- monoclinic Bi3SbSeTe5 in Pm: B3LYP calculated electronic band gap 0.99 eV